Simulation summary

Crystal, Space group, System, Theory, Remark, Result, lab value
CO2, P3121, "(0001) surface, 6.1 Å film", PBE+D3(BJ), -, electron affinity 4.10 eV, -
TiMoSe₂Te₂, "P3m1, no. 156", "point defect Bi_Te (next to 3 Ti), 1 out of 8", rev-vdW-DF2, -, DOS within ~0.4 eV of E_F 0.464 states/eV per atom, -
copper zinc oxide (CuZnO₂), -, "thin (110)-oriented layer, ~8 Å thick ({110} of the parent tetragonal lattice)", DFT (LDA), -, electron affinity 5.11 eV, -
TaNbGa₆ intermetallic, "P4/mmm, no. 123", "point defect Zn_Ga (next to 8 Ga and 4 Ta), 1 out of 24", DFT-r2SCAN, -, DOS within ~0.4 eV of E_F 0.167 states/eV per atom, -
silicon diselenide(110), "I-42d, no. 122", 10.0 Å slab, AM05, -, electron affinity 4.18 eV, -
CoAlO3, R-3, "(0001) surface, 17.1 Å film", TPSS, -, electron affinity 5.16 eV, -
Li₄Ag₂PbBi intermetallic, "R3m, no. 160", "(11-20) surface plane, 9.4 Å slab", PET-OMAD-S (machine-learned potential), -, E_surf 0.49 J m-2, -
zinc-blende aluminum arsenide(110), -, 18.1 Å slab, PBE+D3, doubtful: it includes the strain energy of another functional's geometry, E_surf 0.95 J m-2, -
mercury zinc telluride (HgZn₅Te₆), "Cm, no. 8", -, DFT-PBEsol, -, bulk elastic modulus 50 GPa, -
hexagonal close-packed platinum(10-10), -, 12.0 Å slab, DFT (LDA), -, electron work function 5.96 eV, Pt (phase not stated): work function 5.65 eV (clean surface in vacuum)
orthorhombic OsB2, Pmmn, "(100) surface, 4.3 Å film", PET-OMAD-S (machine-learned potential), -, E_surf 2.87 J m-2, -
Ni3Pd, Pmmn, "(100) surface, 8.4 Å film", DFT-PBE, -, E_surf 1.62 J m-2, -